Computed values

Cl_O in amorphous Ga-Zn oxide (Ga:Zn = 5:1) / HISS (remark: a learned potential made the glass; not checked against measurements) / standard deviation over sites of the Fermi level, counted upwards from the conduction band minimum, at which the ion takes two electrons and parts into a neutral O vacancy and a distant ion (charge +1): 0.31 eV
F_O in amorphous In-Zn oxide (In:Zn = 2:1) / HISS (remark: a learned potential made the glass; not checked against measurements; the sites that gave a value needn't be typical; some of the neutral vacancies are shallow in r2SCAN, and may ionise in a larger cell) / standard deviation over sites of the Fermi level, counted upwards from the conduction band minimum, at which the ion takes two electrons and parts into a neutral O vacancy and a distant ion (charge +1): 0.32 eV